- CaNi2P4 (Fddd), (100) surface, 6.4 Å film: HISS (remark: doubtful: it includes the strain energy of another functional's geometry) surface energy 0.96 J/m2
- potassium gold selenide (KAuSe) (Cmcm), (010) facet, thickness t = 16.3 Å: DFT-PBEsol surface energy 0.20 J/m2